Calculated properties

## polar dissociation of an isolated YCl3(PH3) molecule to YCl2(PH3)⁺ and Cl⁻ by electron impact
PBE0-D3(BJ)//ωB97X-D3(BJ) results
remark: not checked against measurements
0 K thermochemical limit for the reaction: 7.68 eV